Calculated properties

ordered Ba₀.₈Sr₀.₂Ag in P4/mmm
functional: DFT (r2SCAN)
Bader volume averaged over Ba sites: 30.2 Å³
Bader volume averaged over Sr sites: 21.6 Å³
Bader volume averaged over Ag sites: 37.7 Å³

IrNi₃Mg₂Si₄ in P4̄m2
functional: DFT (r2SCAN)
Bader volume averaged over Mg sites: 5.9 Å³
Bader volume averaged over Ni sites: 15.7 Å³
Bader volume averaged over Ir sites: 23.8 Å³
Bader volume averaged over Si sites: 14.4 Å³

CsRbGd2Te4 in P-6m2
functional: r2SCAN+rVV10
Bader volume averaged over Cs sites: 39.7 Å³
Bader volume averaged over Rb sites: 29.6 Å³
Bader volume averaged over Gd sites: 19.1 Å³
Bader volume averaged over Te sites: 49.5 Å³

CaPtAs in P-6m2
functional: DFT (r2SCAN)
Bader volume averaged over Ca sites: 13.5 Å³
Bader volume averaged over Pt sites: 27.2 Å³
Bader volume averaged over As sites: 23.3 Å³